1. dangling bond on a Ge atom back-bonded to two Ge and one Si, near the interface between SiO2 and unstrained Si0.25Ge0.75(001), 0.5 Å into the Si0.25Ge0.75 from interface 2, total charge +1, reaction: Ge-H + H in a bond of the channel → bare Ge + H2: HISS (remark: one path at one site in one model; the same calculation in HSE06 missed its lab check) energy of the transition state relative to the neutral dangling bond alone, H2 in the gas and a hole at the valence edge of Si0.25Ge0.75 1.04 eV, energy of the final state relative to the neutral dangling bond alone, H2 in the gas and a hole at the valence edge of Si0.25Ge0.75 0.26 eV